First-principles data

C2H6ClN3OS in P21/c | r²SCAN+rVV10 | mean atoms-in-molecules (AIM) basin volume for C: 7.8 Å^3 | mean atoms-in-molecules (AIM) basin volume for H: 3.0 Å^3 | mean atoms-in-molecules (AIM) basin volume for O: 18.7 Å^3 | mean atoms-in-molecules (AIM) basin volume for N: 14.0 Å^3 | mean atoms-in-molecules (AIM) basin volume for S: 22.1 Å^3 | mean atoms-in-molecules (AIM) basin volume for Cl: 32.7 Å^3